DD-PBE0 on HSE06 geometries gives Al on Si's site next to Mg on Si's site in 4H-SiC (P63mc) (4H polytype, charge 0, spin 3/2, on the hexagonal site of Si and the quasi-cubic site of Si, about Cs symmetry, nucleus: Si with 4 C at 1.86 to 1.89 Å, 3.69 Å from the atom with the most spin, mean of 2 alike) a Voronoi spin population of the atom of 0.004 electrons. r²SCAN on HSE06 geometries gives a La dopant on a Hf site paired with a F dopant on an O site in HfO₂ (#29) (charge -1, spin 1/2, on the O site with 3 Hf at a mean 2.10 Å, about C1 symmetry, nucleus: F with 2 Hf at 2.15 to 2.17 Å and 1 La at 2.47 Å, part of the defect, 2.15 Å from the atom with the most spin) (remark: this charge is never the stable one; the electron may be partly the host's own) a Voronoi spin population of the atom of 0.007 electrons. DFT-HSE06 gives a Zn dopant on a Ga site paired with a Si dopant on an As site in ZB GaAs (charge -1, spin 1/2, about C3v symmetry, nucleus: Ga with 4 As at 2.45 to 2.46 Å, 6.18 Å from the atom with the most spin, mean of 3 alike) a Voronoi spin population of the atom of 0.015 electrons, a s contribution to the site's PAW-sphere spin magnetisation of 0.002 electrons, an atomic p spin population ρp (PAW sphere) of 0.011 electrons and an integrated d spin density inside the atomic PAW sphere of 0.003 electrons. r²SCAN on HSE06 geometries predicts that an In vacancy paired with a Hf dopant on an In site in bixbyite In₂O₃ (#206) (charge -1, spin 1/2, on the In site with 6 O at a mean 2.18 Å and the In site with 6 O at a mean 2.19 Å, about C1 symmetry, nucleus: Hf with 6 O at 1.97 to 2.24 Å, part of the defect, 5.39 Å from the atom with the most spin) (remark: this charge is never the stable one) has a Voronoi spin population of the atom of 0.000 electrons. DD-PBE0 on HSE06 geometries predicts that a Sc dopant on a Hf site paired with a N dopant on an O site in ordered Hf₀.₅Zr₀.₅O₂ (#7) (polar orthorhombic phase, Hf and Zr in alternate (001) planes, charge +1, spin 1/2, on the O site with 2 Hf and 1 Zr at a mean 2.11 Å, about C1 symmetry, nucleus: Hf with 7 O at 2.08 to 2.29 Å, 3.1 Å from the atom with the most spin) has a Voronoi spin population of the atom of 0.009 electrons. PBEsol on HSE06 geometries predicts that a Cd dopant on an Al site in wurtzite AlN (#186) (charge +1, spin 1, about C1 symmetry, nucleus: Cd with 4 N at 2.08 to 2.23 Å, part of the defect, 2.2 Å from the atom with the most spin) has a Voronoi spin population of the atom of 0.118 electrons. PBEsol on HSE06 geometries gives a Te substitutional paired with a Pt substitutional in diamond cubic Si (charge +1, spin 1/2, about Cs symmetry, nucleus: Si with 3 Si at 2.32 to 2.36 Å and 1 Pt at 2.33 Å, 2.33 Å from the atom with the most spin) a Voronoi spin population of the atom of 0.138 electrons. DD-PBE0 on HSE06 geometries predicts that F on O's site next to F on O's site in rutile TiO2 (P42/mnm) (charge +1, spin 1/2, about C1 symmetry, nucleus: Ti with 6 O at 2.01 to 2.04 Å, with the most spin) (remark: this charge is never the stable one) has a Voronoi spin population of the atom of 0.583 electrons. DD-PBE0 on HSE06 geometries predicts that a vacancy of Ga next to interstitial H in zinc-blende GaP (F-43m) (charge 0, spin 1, about C3v symmetry, nucleus: P with 4 Ga at 2.36 to 2.38 Å, 3.91 Å from the atom with the most spin, mean of 6 alike) has a Voronoi spin population of the atom of 0.043 electrons. PBEsol on HSE06 geometries predicts that Hf on La's site next to a vacancy of La in hexagonal La2O3 (P-3m1) (charge -3, spin 1/2, about C1 symmetry, nucleus: La with 7 O at 2.33 to 2.75 Å, 6.8 Å from the atom with the most spin) (remark: not fully relaxed; probably depends on the cell's size) has a Voronoi spin population of the atom of 0.006 electrons. DFT-HSE06 gives Se on O's site in monoclinic ZrO2 (P21/c) (charge +3, spin 1/2, on the O site with 3 Zr at a mean 2.09 Å, about C1 symmetry, nucleus: Zr with 7 O at 2.03 to 2.30 Å and 1 Se at 3.54 Å, 3.54 Å from the atom with the most spin) (remark: this charge is never the stable one) a Voronoi spin population of the atom of 0.004 electrons, a s contribution to the site's PAW-sphere spin magnetisation of 0.001 electrons, an atomic p spin population ρp (PAW sphere) of 0.001 electrons and an integrated d spin density inside the atomic PAW sphere of 0.002 electrons. DD-PBE0 on HSE06 geometries gives a Ta dopant on a Sn site paired with a Ga dopant on a Sn site in cassiterite (SnO₂) (charge +1, spin 1/2, about Cs symmetry, nucleus: Sn with 6 O at 2.03 to 2.21 Å, 2.21 Å from the atom with the most spin) a Voronoi spin population of the atom of -0.006 electrons. r²SCAN on HSE06 geometries gives a Cd dopant on a Ga site paired with a Ca dopant on a Ga site in hexagonal GaN (charge -1, spin 1/2, about Cs symmetry, nucleus: Cd with 4 N at 2.15 to 2.18 Å, part of the defect, 2.18 Å from the atom with the most spin) a Voronoi spin population of the atom of 0.022 electrons. PBEsol on HSE06 geometries gives an O vacancy paired with a Ca dopant on a Ga site in beta-Ga₂O₃ (charge +3, spin 1, on the Ga site with 4 O at a mean 1.84 Å and the O site with 3 Ga at a mean 1.91 Å, about C1 symmetry, nucleus: Ga with 4 O at 1.82 to 1.86 Å, 3.38 Å from the atom with the most spin) a Voronoi spin population of the atom of -0.001 electrons. DD-PBE0 on HSE06 geometries gives an Ir dopant on a Si site in zinc blende Si₀.₅Ge₀.₅ (an ordered alloy, charge 0, spin 1/2, about C3v symmetry, nucleus: Ge with 4 Si at 2.40 to 2.41 Å, 6.13 Å from the atom with the most spin, mean of 3 alike) a Voronoi spin population of the atom of 0.017 electrons. r²SCAN on HSE06 geometries gives a Cd dopant on an In site paired with a C dopant on a P site in zinc blende InP (#216) (charge -1, spin 1/2, about C3v symmetry, nucleus: In with 4 P at 2.55 to 2.57 Å, 6.57 Å from the atom with the most spin, mean of 3 alike) a Voronoi spin population of the atom of 0.005 electrons. PBEsol on HSE06 geometries predicts that a Ti dopant on a Hf site paired with a P dopant on a Si site in hafnon (HfSiO₄) (charge -1, spin 1, about Cs symmetry, nucleus: Ti with 7 O at 2.13 to 2.46 Å, part of the defect and with the most spin) has a Voronoi spin population of the atom of 1.589 electrons. PBEsol on HSE06 geometries predicts that a Cd dopant on a Si site in low quartz (SiO₂) (charge -1, spin 1/2, about C1 symmetry, nucleus: Si with 4 O at 1.60 to 1.62 Å, 3.51 Å from the atom with the most spin) has a Voronoi spin population of the atom of 0.000 electrons. r²SCAN on HSE06 geometries predicts that an Ag substitutional in C (#227) (charge 0, spin 3/2, about Td symmetry, nucleus: C with 4 C at 1.52 to 1.55 Å, 3.93 Å from the atom with the most spin, mean of 12 alike) has a Voronoi spin population of the atom of 0.035 electrons. PBEsol on HSE06 geometries gives a F dopant on an O site paired with a F dopant on an O site in cubic Y₂O₃ (#206) (charge -1, spin 1/2, about C1 symmetry, nucleus: F with 4 Y at 2.33 to 2.42 Å, 1 F at 2.49 Å and 4 O at 2.58 to 2.65 Å, part of the defect, 4.5 Å from the atom with the most spin) a Voronoi spin population of the atom of 0.000 electrons. PBEsol on HSE06 geometries predicts that a Pd dopant on a Mg site in periclase (MgO) (charge +1, spin 1/2, about D4h symmetry, nucleus: Pd with 6 O at 2.05 to 2.21 Å, part of the defect and with the most spin) has a Voronoi spin population of the atom of 0.550 electrons. DD-PBE0 on HSE06 geometries predicts that interstitial H paired with a C substitutional in Ge-I (at the measured lattice, charge 0, spin 1/2, about C3v symmetry, nucleus: Ge with 4 Ge at 2.44 to 2.45 Å, 7.74 Å from the atom with the most spin, mean of 3 alike) has a Voronoi spin population of the atom of 0.010 electrons.